First-principles data

Compound  Space group  Theory  B0 [GPa]  observed
PbSnSe2  R-3m, rhombohedral  r²SCAN+rVV10  55  -
Cs2HgAsBr6  Fm-3m  r²SCAN+rVV10  28  -
In4GeS4  Pa-3, cubic  r²SCAN+rVV10  36  -
LiBa2AlGe2  Ibam, orthorhombic  r²SCAN+rVV10  35  -
LaAgTe2  P21/c  r²SCAN  45  -
Sc7In3N2  I4/mmm, tetragonal  r²SCAN  92  -
NaPdPS4  I4/mcm, tetragonal  r²SCAN+rVV10  27  -
Sc4V2O9  P-3c1, trigonal  r²SCAN  196  -
Ti2MoGe2  P4/mbm, tetragonal  r²SCAN  169  -
La3Bi2Te  C2/m, monoclinic  r²SCAN  53  -
Y3ZnS2  Immm, orthorhombic  r²SCAN  80  -
Sm2SiO4Se  Pbcm, orthorhombic  r²SCAN  115  -
Ba3(BO3)As  P63/mmc, hexagonal  r²SCAN+rVV10  51  -
Y3Au4Zn2  Amm2, orthorhombic  r²SCAN  99  -
Tb3As2S  Immm, orthorhombic  r²SCAN+rVV10  91  -
Fe5Sn  P-3m1  GGA-PBEsol  169  -
Nd4HgS2  Cmcm, orthorhombic  r²SCAN  70  -
C14 Laves phase TmRu2  -  r²SCAN  188  -
K3InSb2  Ibam, orthorhombic  r²SCAN  14  -
CsNdCdTe3  Cmcm  r²SCAN+rVV10  21  -
Mg2MnWO6  R3, rhombohedral  r²SCAN+U  148  -
BiInS3  Pnma, orthorhombic  r²SCAN+rVV10  44  -
chalcopyrite BeSnP2  -  r²SCAN  79  -
Sc2Hf2N3  C2/m, monoclinic  r²SCAN  190  -
CaCd(CO3)2  R-3, rhombohedral  r²SCAN  94  -
Ra2Cu3O5  Cmmm  r²SCAN+U  100  -
CaLu2O4  Cmcm, orthorhombic  r²SCAN  143  -
NbVO5  Pnma, orthorhombic  r²SCAN+rVV10  109  -
AgMg2InSe4  Cm  r²SCAN+rVV10  47  -
Sc2HfN2  Immm, orthorhombic  r²SCAN  168  -
PbAuO2  P-1, triclinic  r²SCAN  47  -
gamma-iron(III) oxide-hydroxide  Cmc21, orthorhombic  r²SCAN+U  94  FeO(OH) (goethite, Pnma): bulk modulus 140.3 GPa (298 K, fitted with K' = 4.6, diamond anvil cell XRD)